First-principles data

Task: estimate the r²SCAN+rVV10+SOC result for tetragonal TaNbIn in I4mm, tetragonal.
Answer: density of states within about 0.2 eV of the Fermi level 0.699 states/eV per atom and mean Fermi velocity 3.865 10⁵ m/s

Q: What does r2SCAN meta-GGA give for a Br_S center (next to 3 Ba and 3 Y) in trigonal BaY2S3 in P-3m1, trigonal (8.33% Br)?
A: The density of states within about 0.4 eV of the Fermi level is 0.383 states/eV per atom.

Task: estimate the HSE06 hybrid DFT result for a neutral V_S center (site 3 of 3) in monoclinic TiSn3S4Te4 in Cm, monoclinic (24-atom cell).
Answer: calculated widest gap near the Fermi level 0.390 eV and calculated gap between filled and empty levels 0.390 eV

Task: estimate the r2SCAN meta-GGA result for orthorhombic SrPb2Zr3F18 in Immm, orthorhombic (remark: doubtful).
Answer: hole mass (harmonic mean over directions) 1.142 m_e

Measurements on Ni0.75Pt0.25 (alloy) find a saturation moment per atom of 0.44 μB.
Q: What does mBEEF give for monoclinic PtNi3 in C2/m, monoclinic?
A: The net magnetic moment is 0.66 μB/atom.

Task: estimate the HSE06+D3(BJ) result for As substituting for Se (next to 1 In) in YInSe3 in R3m (1 in 21) (remark: doubtful: it includes the strain energy of another functional's geometry).
Answer: substitution energy 2.86 eV

Task: estimate the r2SCAN meta-GGA result for a Sn_Si center in monoclinic Sc3SiTe2 in C2/m, monoclinic (1 in 6).
Answer: substitution energy 0.40 eV

Task: estimate the PET-OMAD-S (machine-learned potential) result for a neutral Te_Ge center in orthorhombic PtGeTe in Pca21, orthorhombic (24-atom cell, from the pure elements).
Answer: formation energy 0.89 eV

Task: estimate the DFT-LDA result for a 2D sheet of monoclinic HfSTe in P2/m, monoclinic (1 layer) (remark: doubtful: it includes the strain energy of another functional's geometry).
Answer: formation energy -1.17 eV/atom

Task: estimate the DFT (PBEsol) result for a Cd_Au center in tetragonal gold in I4/mmm, tetragonal (1 in 36).
Answer: density of states within about 0.4 eV of the Fermi level 0.279 states/eV per atom

Task: estimate the HSE06 hybrid DFT result for orthorhombic CuInGaTe4 in P222, orthorhombic.
Answer: density of states within about 0.4 eV of the Fermi level 0.441 states/eV per atom

Q: What does BEEF-vdW give for tetragonal MoNi9Ga2 in P4/mmm, tetragonal?
A: The density of states within about 0.4 eV of the Fermi level is 0.735 states/eV per atom.

Q: What does r²SCAN+SOC give for the (10-10) facet of hexagonal Au5Ag in P-62m, hexagonal (8.6 Å film) (remark: doubtful: it includes the strain energy of another functional's geometry)?
A: The surface energy is 1.12 J/m2.

Task: estimate the DFT-LDA result for a neutral V_O center (site 2 of 2) in tetragonal La2IrRhP2O2 in P-4m2, tetragonal (32-atom cell, from the pure elements) (remark: doubtful: it includes the strain energy of another functional's geometry).
Answer: formation energy 6.03 eV

Task: estimate the DFT-LDA result for Ba8CuGa2 in C2/m (remark: doubtful: it includes the strain energy of another functional's geometry).
Answer: formation energy -0.10 eV/atom

Q: What does r²SCAN+rVV10 give for tetragonal Mn2NiPd in P4/mmm, tetragonal (remark: doubtful: it relaxed to a cell whose proportions differ from the given one's by over 8%)?
A: The net magnetic moment is 2.35 μB/atom.

Task: estimate the DFT (PBEsol) result for a Zr_Ta center in tetragonal TiTaGe in I4/mmm, tetragonal (1 in 10).
Answer: substitution energy 0.14 eV

Task: estimate the r²SCAN+D3(BJ) result for a sheet of Sb2AsS2 in C2/m (3 layers).
Answer: electron affinity 3.75 eV

Q: What does r²SCAN+D3(BJ) give for a sheet of Mg2BrI3 in Pm (3 layers)?
A: The cleavage energy is 0.19 J/m2.

Q: What does PET-OMat-S (machine-learned potential) give for a neutral Xe_i center in trigonal BaPbOsO6 in P312, trigonal (27-atom cell, from the pure elements)?
A: The formation energy is 2.42 eV.

Q: What does DFT (PBEsol) give for monoclinic AgAuC2N2S2 in Cc, monoclinic?
A: The hole mass (harmonic mean over directions) is 0.840 m_e and the energy of mixing from AgCNS and AuCNS in the C2/c structure is 1.394 meV/atom.

Task: estimate the optB88-vdW result for tetragonal Hf2Pd2Cu2InGa in P-4m2, tetragonal.
Answer: density of states within about 0.4 eV of the Fermi level 0.391 states/eV per atom

Q: What does DFT (PBEsol) give for tetragonal NiTaO4 in I41md, tetragonal?
A: The volume is 10.5 Å³/atom.

Q: What does r2SCAN meta-GGA give for the (11-20) facet of trigonal Th2N2S in P-3m1, trigonal (15.9 Å film)?
A: The electron affinity is 1.93 eV.

Task: estimate the DFT (PBEsol) result for a neutral Se_Ge center in tetragonal Y4GeSnSe2 in I-4m2, tetragonal (32-atom cell).
Answer: density of states within about 0.4 eV of the Fermi level 0.227 states/eV per atom

Q: What does DFT (PBEsol) give for Rb2Na2Cd2TeSe3 in Pm?
A: The hole mass (harmonic mean over directions) is 0.471 m_e, the shear modulus (Hill average) is 5.69 GPa, the Young's modulus (Hill average) is 15.38 GPa, the highest zone-centre vibration of the computed cell is 218.4 cm⁻¹, the energy of mixing from RbNaCdTe2 and RbNaCdSe2 in the P2/m structure is 4.403 meV/atom and the Poisson's ratio (Hill average) is 0.350.

Q: What does HSE03 give for monoclinic HfSbTe4 in C2/m, monoclinic?
A: The density of states within about 0.2 eV of the Fermi level is 0.373 states/eV per atom.

Task: estimate the evGW@r²SCAN result for monoclinic SrW2O6 in C2/m, monoclinic.
Answer: calculated widest gap near the Fermi level 3.439 eV and calculated gap between filled and empty levels 3.439 eV

Task: estimate the HSE06 hybrid DFT result for trigonal Sr3MnNi2O9 in P-3m1, trigonal.
Answer: calculated band gap 0.00 eV

Q: What does SCAN give for hexagonal CaRh3Ge2 in P6/mmm, hexagonal?
A: The calculated band gap is 0.00 eV.

Task: estimate the GW (G0W0 from r²SCAN) result for a neutral Ar interstitial in HgCrF6 in R-3 (32-atom cell).
Answer: calculated gap between filled and empty levels 2.623 eV

Q: What does PBEsol+DMFT give for tetragonal Mg2MnAu9 in P4/mmm, tetragonal?
A: The largest lasting moment of a d shell in the paramagnet is 3.962 μB and the largest instantaneous moment of a d shell is 4.034 μB.